Computed values

Compound; Symmetry; Case; Functional; Separation of the indium–arsenic neighbours most extended by the load at 0% applied tensile strain [angstrom]; Separation of the indium–arsenic neighbours most extended by the load at 1.2% applied tensile strain [angstrom]; Separation of the indium–arsenic neighbours most extended by the load at 3% applied tensile strain [angstrom]; Separation of the indium–arsenic neighbours most extended by the load at 6% applied tensile strain [angstrom]; Separation of the indium–arsenic neighbours most extended by the load at 9% applied tensile strain [angstrom]; Separation of the indium–arsenic neighbours most extended by the load at 12% applied tensile strain [angstrom]
cubic InAs (indium(III) arsenide); F-43m; under uniaxial strain perpendicular to (111), in-plane lattice parameters fixed; DFT-r2SCAN; 2.646; 2.664; 2.695; 2.752; 2.821; 2.906